Computed values

HSEsol gives rhombohedral Zr2V3Ir (No. 166) a lowest zone-center optical phonon frequency (negative if imaginary) of 158.2 cm-1. PBEsol+D3(BJ) predicts that hexagonal NaBeAs (No. 187) has a lowest zone-center optical phonon frequency (negative if imaginary) of 141.2 cm-1. MACE-MPA-0 (machine-learned potential) predicts that monoclinic AuCu3O2 (No. 3) has a lowest zone-center optical phonon frequency (negative if imaginary) of 30.42 cm-1. DFT-PBEsol gives monoclinic SnZn3TeSe3 (No. 6) a lowest zone-center optical phonon frequency (negative if imaginary) of 42.75 cm-1, an average high-frequency dielectric constant of 9.757 and an orientationally averaged refractive index in the long-wavelength limit of 3.124.